Sr6AlFeO2 (space group Fm-3m), -0.5% [111] uniaxial strain; BEEF-vdW (remark: doubtful); strain-induced change in total energy: 0.161 meV per atom; longitudinal stress in uniaxial tension (+) or compression (−): -0.341 GPa